Calculated properties

Formula, Space group, Functional, Remark, Bulk ballistic conductance per unit area along [1-21] at 300 K [×10¹⁵ S/m²]
Ni, Fm-3m, r2SCAN on rescaled PBEsol geometries, not checked against measurements, 1.68